First-principles data

formula & space group & case & theory & remark & result \\
\hline
tetragonal PTO & - & Li substituting for Pb & DD-RSH-CAM & a charge may not be stable; a further charge may be stable; this method missed its lab check & most positive stable charge 1 e; q_min (lowest stable charge state) -1 e \\
magnesium aluminate spinel & Fd-3m & W substituting for Al & r2SCAN with HSE06 band edges & - & most positive stable charge 3 e; q_min (lowest stable charge state) -1 e \\
B1 lead selenide & - & In substituting for Pb & HSE06 hybrid DFT & this method missed its lab check & most positive stable charge 1 e; q_min (lowest stable charge state) -1 e \\
1T-hafnium disulfide & - & Pt substituting for Hf & HSE06 hybrid DFT & a charge may not be stable & most positive stable charge 0.00 e; q_min (lowest stable charge state) -1 e \\
stibnite Sb2S3 & Pnma & Zr on Sb's site, on the 4c site with 5 S neighbours at a mean 2.70 Å & r2SCAN+rVV10 with HSE06 band edges & a lower state may be missing; this method missed its lab check & most positive stable charge 1 e; q_min (lowest stable charge state) -1 e \\
cristobalite-like germanium diselenide & I-42d & Pt in an interstitial position & r2SCAN+rVV10 with HSE06 band edges & a lower state may be missing; a further charge may be stable & most positive stable charge 2 e; q_min (lowest stable charge state) -2 e \\
wurtzite indium nitride & P6_3mc & Ag in an interstitial position & HSE06 hybrid DFT & a lower state may be missing; this method missed its lab check & most positive stable charge 1 e; q_min (lowest stable charge state) 0.00 e \\
indium gallium zinc oxide (ZnInGaO4) & R3m & Sr substituting for Ga & r2SCAN with HSE06 band edges & this method missed its lab check & most positive stable charge 1 e \\